{"compound": "Cs2RbI3(110) surface", "space_group": "#139", "system": "15.1-Å-thick slab", "method": "DFT-PBEsol", "mean nearest-neighbour (NN) spacing [Å]": 3.691, "film thickness (nucleus to nucleus) [Å]": 11.41, "min. internuclear distance [Å]": 3.607}